Calculated properties

According to PBEsol ΔSCF on r2SCAN+rVV10 geometries, a surface O atom (bonded to H and Hf, and to Hf of the adsorbate; 0.1 Å above the adsorbate-free surface's top heavy atom) beside the adsorbed product of the step O-HfBr3* + H2O → O-HfBr2(OH)* + HBr (earlier: HfBr4 binds at O-H and loses Br as HBr) on hydroxylated m-HfO2(-111) with terminal and bridging OH coverages of 2.3 and 2.3 nm⁻² (coverage 0.76 per nm²) (remark: its lab check passed, but had no case like this; the product may have lower forms) has a core-level O 1s binding energy (from the vacuum level of the adsorbate-free surface, calibrated to one measured line) of 536.82 eV and a core-level O 1s binding-energy shift (relative to the substrate's own line) of 1.47 eV.

At the B3LYP-D4/C-PCM level, the aqueous oxidation of the Si-H bond of Si(OSiH3)3-H (a cluster model of silicon's native oxide) by H2O2 (3 further explicit waters, etchant at 1 mol/L, multistep oxidation) (remark: this method missed its lab check) shows a Gibbs energy rise at 25 °C (between the two points that set ωB97M-V's barrier) of 109.9 kJ/mol.

At the scalar-relativistic CCSD(T) level, a pair of neutral Co and Sr atoms in vacuum (lowest electronic state found, relative to the separate atoms) (remark: not checked against measurements) shows an interaction energy (1.4 Å apart) of 14.04 eV, an interaction energy (1.5 Å apart) of 8.488 eV and an interaction energy (2.2 Å apart) of 0.778 eV.

At the r2SCAN+rVV10 level, bis(N,N'-diisopropylacetamidinato)cobalt adsorbed on α-cristobalite SiO2(101) with 4.9 single silanols per nm² (coverage 0.61 per nm², intact) shows a shortest hydrogen bond (O-H···N, from the surface's H to the acceptor) of 1.75 Å, a largest change in Co-N bond length on adsorption of 0.030 Å and a largest change in C-N bond length on adsorption of 0.026 Å.

According to HSE06 on r2SCAN+rVV10 geometries, monoclinic P21/c Hf0.5Zr0.5O2 co-doped with In (6.25%) and Ta (6.25%) on the cation sublattice (stress-free, one quasi-random Hf14Zr14In2Ta2O64 cell) (remark: not checked against measurements) has a computed band gap (counting any defect levels) of 5.13 eV.

According to HSE06, wurtzite AlN with 4.17% B and 4.17% Gd on the cation sublattice (stress-free, one quasi-random Al44B2Gd2N48 cell, single domain) (remark: not checked against measurements) has an elastic constant C11 of 380 GPa, an elastic constant C12 of 140 GPa, an elastic constant C13 of 116 GPa, an elastic constant C33 of 365 GPa and an elastic constant C44 of 113 GPa.

According to r2SCAN, Ni on Cu's site at the extrinsic stacking fault on (111) in Cu (space group Fm-3m) has a Bader charge of Ni (on the site nearest the fault plane) of -0.08 e, a distance from Ni to its nearest atom (on the site nearest the fault plane) of 2.517 Å, a Bader charge of Ni (far from the fault) of -0.08 e, a distance from Ni to its nearest atom (far from the fault) of 2.516 Å and a relaxation volume (far from the fault) of -1.3 Å³.

At the r2SCAN level, an O atom (bonded to 3 In and 1 Zn at 2.06 to 2.30 Å) in a-In-Zn-O (cation ratio In:Zn = 1:1) (defect-free, quenched sample 3) (remark: such values missed their lab check; a learned potential made the glass) shows a quadrupole coupling C_Q of ¹⁷O of -2.83 MHz and a field-gradient asymmetry η of 0.82.

At the ωB97M-V/SMD//B3LYP-D4 with 12 explicit outer waters and a learned potential's vibrations level, the aqueous conversion of [MoO3(C2H3O2)(H2O)]⁻ (octahedral, singlet, ligand bound by 2 carboxyl O) to [MoO2(C2H3O2)(OH)2(H2O)]⁻ (octahedral, singlet, ligand bound by 1 carboxyl O) (balanced by liquid water; ligand, in any protonation state: acetate) (remark: not checked against measurements; unsure by about 10 kJ/mol) shows a standard Gibbs energy change at 25 °C of 32.0 kJ/mol.

At the B3LYP-D4/C-PCM with 12 explicit outer waters level, [TeO2(HO2)(OH)3]²⁻ in aqueous solution (octahedral, singlet, ligand bound by 1 O, protonated at O; ligand, in any protonation state: peroxide) shows a mean bond length from Te to the ligand's O of 2.096 Å, a mean bond length from Te to oxo of 1.890 Å, a mean bond length from Te to hydroxide of 2.016 Å, a number of hydrogen bonds donated to the outer waters of 3 and a number of hydrogen bonds accepted from the outer waters of 10.

According to RPBE//rev-vdW-DF2, the elementary step CH3C* + O* → CH2C* + OH* on Ru(10-15) has an activation barrier from the separately adsorbed reactants of 1.23 eV.

At the ωB97M-V//ωB97X-D3(BJ) level, the gas-phase dissociation GaMe(OSiMe3)⁺ → GaMe⁺ + OSiMe3 (remark: not checked against measurements) shows a dissociation energy at 0 K of 4.54 eV.

According to B2GP-PLYP-D3(BJ)//ωB97X-D3(BJ), the gas-phase dissociation SiHMe2 → SiMe2 + H (remark: not checked against measurements) has a bond dissociation energy at 0 K of 2.81 eV.

At the DD-r2SCAN level, the point defect H(i) in MgO (space group Fm-3m, No. 225) (in its lowest form at each charge) (remark: not checked against measurements) shows a relaxation volume (charge +1, Fermi level at the valence band top) of 4.5 Å³, a relaxation volume (charge +1, Fermi level at the conduction band bottom) of 14.8 Å³, a slope of the formation energy with tensile biaxial strain in the (001) plane (charge +1, Fermi level at the valence band top) of -71 meV/%, a slope of the formation energy with tensile strain under uniaxial stress along [110] (charge +1, Fermi level at the valence band top, minimum over orientations) of -53 meV/% and a slope of the formation energy with tensile strain under uniaxial stress along [110] (charge +1, Fermi level at the valence band top, maximum over orientations) of -14 meV/%.

According to RPBE//r2SCAN+rVV10, the etch step (*Ge)(*GeH)(*Si)Si(OH) + H2O(g) + H2O(g) → (*Ge)(*GeH)Si(OH)2 + *SiH + H2O(g) (H2O breaking the Si-Si back bond, with a second H2O as the proton's relay) on H-covered Si0.5Ge0.5(100) surface (2×1, 1 H on each dimer atom) (at the Si that starts bonded to O at 1.66, Si at 2.36, Ge at 2.41 and Ge at 2.47 Å, whose 2.36 Å bond breaks, 1.22 nm² cell) (remark: r2SCAN+rVV10 missed its lab check on barriers; one random arrangement of the alloy) has an activation barrier (from the adsorbed state) of 1.74 eV, a transition-state energy (relative to the separated reactants) of 1.54 eV and a reverse barrier (from the adsorbed products) of 1.45 eV.

At the HSE06 level, V_O–2H complex near the interface of a-Al2O3 on a-InGaZnO4 (6.4 Å into the amorphous InGaZnO4 from interface 1) (remark: one site in one model; the passivant doesn't stay bonded at the defect; its depth differs with its charge) shows a net spin moment (charge state +4) of 0.00 μB.

According to r2SCAN+rVV10, the reaction phenol → OPh* + H* (by O-H scission, with the H going to the surface's N) on clean TiN(100) surface (1.16 nm² cell) (remark: not checked against measurements) has a reaction energy (from the separated reactants to the adsorbed products) of -1.43 eV.

At the ωB97M-V//ωB97X-D3(BJ) level, the gas-phase ion-pair formation e⁻ + Ga(EtCp)Me → Ga(EtCp)⁺ + CH3⁻ + e⁻ (remark: not checked against measurements) shows a thermochemical threshold energy at 0 K of 8.03 eV.

At the ωB97M-V//PBE0-D3(BJ) level, the gas-phase reaction [Sc(tBu)3]2 → 2 Sc(tBu)3 (remark: not checked against measurements; the functionals disagree widely; a species has a lower, rearranged form) shows a dissociation enthalpy at 298 K of 131.4 kJ/mol, a Gibbs energy of reaction at 298 K and 1 bar of 56 kJ/mol, a Gibbs energy of reaction at 500 K and 1 bar of 7 kJ/mol and a Gibbs energy of reaction at 700 K and 1 bar of -41 kJ/mol.

At the a collision-limit estimate on ωB97M(2)//PBE0-D3(BJ) with Lindemann falloff level, the gas-phase reaction CH3CH(CH3)NCHCHNH → CH3CHNCHCHNH + CH3 (remark: not checked against measurements) shows a log10 of an upper bound on the rate constant in s⁻¹ (300 °C, in 100 Pa of N2) of -9.0.

At the RPBE//rev-vdW-DF2 level, the SiH adsorbate layer on the mixed Mo–Si termination of tetragonal MoSi2(110) (1.25 nm² cell) (remark: not checked against measurements) shows a mean formation energy per adsorbate (13.6 per nm², against SiH4(g) and H2(g)) of 0.04 eV and a mean formation energy per adsorbate (16.8 per nm², against SiH4(g) and H2(g)) of 0.44 eV.

At the PBEsol on rescaled r2SCAN geometries (VASP) level, B on Ga's site at the intrinsic stacking fault on (111) in GaAs (space group F-43m) (charge 0, relative to its site in the bulk) (remark: not checked against measurements) shows a site energy (0.4 Å from the fault's middle towards the cation face, in hexagonal stacking) of 0.031 eV, a site energy (2.9 Å from the fault's middle towards the anion face, in hexagonal stacking) of 0.051 eV and a site energy (3.7 Å from the fault's middle towards the cation face, in cubic stacking) of -0.011 eV.

At the r2SCAN level, an O atom (bonded to 3 Ga; 3.46 Å from the defect) at an O vacancy (charge 0; the missing O was bonded to 3 Ga; nearest metals Ga at 1.3 Å, Ga at 1.8 Å, Ga at 1.9 Å, Ga at 3.2 Å and Ga at 3.4 Å) in Ga2O3 in the amorphous state (remark: not checked against measurements; a learned potential made the glass; includes a lasting rearrangement of the glass; with the core hole its sign may differ) shows an initial-state O 1s binding-energy shift (relative to its element's mean in the defect-free film) of 0.15 eV and an initial-state O 1s binding-energy shift (relative to the same atom without the defect) of 0.14 eV.

At the ωB97M-V/SMD//B3LYP-D4 with 12 explicit outer waters level, [Ir(OH)(H2O)5]²⁺(aq) (octahedral, singlet) shows a mean total intrinsic atomic orbital charge on the outer waters of 0.60 e.

According to r2SCAN+rVV10, an unsupported (001) nanosheet comprising 8 cationic layers of orthorhombic Pca21-Hf0.5Zr0.5O2 (polar axis c, Hf and Zr in alternate planes, bare, faces named by its polarization as cut) (remark: not checked against measurements; the film left that phase as it relaxed, and what it became depends on the search) has an effective coordination number in cation layer 1 (counted from the polarization's positive face) of 4.8, an effective coordination number in cation layer 2 (counted from the polarization's positive face) of 5.9, an effective coordination number in cation layer 3 (counted from the polarization's positive face) of 6.4, an effective coordination number in cation layer 4 (counted from the polarization's positive face) of 6.6, an effective coordination number in cation layer 5 (counted from the polarization's positive face) of 6.5 and an effective coordination number in cation layer 6 (counted from the polarization's positive face) of 6.4.

According to r2SCAN+rVV10, Ir adatom on free-standing graphene with a 21.8° tilt grain boundary of pentagon-heptagon pairs (remark: not checked against measurements) has a barrier to pass through the sheet from where it lands of 3.82 eV.

According to ωB97M-V//ωB97X-D3(BJ), the gas-phase DI process e⁻ + Mo(CO)3(PF3) → 2e⁻ + Mo(CO)3⁺ + PF3 (remark: not checked against measurements; far from the other functionals) has a thermochemical threshold energy at 0 K of 9.12 eV.

At the harmonic transition-state theory on optB88-vdW//rev-vdW-DF2 level, the reaction MoO(Cp)* → MoO* + (Cp)* on Mo(110) (remark: the same calculation in rev-vdW-DF2 missed its lab check on barriers) shows a log10 of the forward rate constant in s⁻¹ (200 °C) of 4.0, a log10 of the forward rate constant in s⁻¹ (300 °C) of 5.6, a log10 of the forward rate constant in s⁻¹ (400 °C) of 6.7 and a log10 of the backward rate constant in s⁻¹ (300 °C, per site at unit coverages) of 8.6.

At the ωB97M-V//ωB97X-D3(BJ) level, the electron-impact fragmentation of Se(NH2)2 gas into the positive ion Se(NH2)⁺ and the negative ion NH2⁻ (remark: not checked against measurements; spin-contaminated) shows a thermochemical threshold energy at 0 K of 10.16 eV.

At the HSE06 level, substitutional F at the O site in low-density amorphous InGaZnO4 (ρ = 5.24 g/cm³) (at an O site originally bonded to Zn at 1.99 Å, Zn at 2.00 Å, In at 2.05 Å, In at 2.16 Å, Fermi level at the conduction band minimum, against ½F2 and ½O2) (remark: a learned potential made the glass; not checked against measurements; one site in one model) shows a formation energy (charge +1) of -0.49 eV.

At the binary-encounter-Bethe (BEB) theory on Hartree-Fock orbitals with an ωB97M-V threshold level, gaseous Si(CF3)F2 (name: difluoro(trifluoromethyl)silicon) (remark: not checked against measurements) shows a total electron-impact ionization cross section at 12 eV of 0.128 Å², a total electron-impact ionization cross section at 15 eV of 0.317 Å², a total electron-impact ionization cross section at 20 eV of 0.849 Å², a total electron-impact ionization cross section at 30 eV of 3.21 Å², a total electron-impact ionization cross section at 50 eV of 6.12 Å² and a total electron-impact ionization cross section at 70 eV of 7.44 Å².

At the HSE06 ΔSCF on r2SCAN+rVV10 geometries level, a surface N atom (bonded to 3 Si; 2.0 Å below the adsorbate-free surface's top heavy atom; N-Si 1.73 to 1.77 Å) beside reacted HfCl4 (split into Cl2Hf (on N and Si) and 2 × Cl (on Si)) on bare β-Si3N4(10-10) (coverage 0.76 per nm²) (remark: its lab check passed, but had no case like this; other products may be lower) shows a core-level N 1s binding energy (from the vacuum level of the adsorbate-free surface, calibrated to one measured line) of 403.64 eV and a core-level N 1s binding-energy shift (relative to the substrate's own line) of 0.05 eV.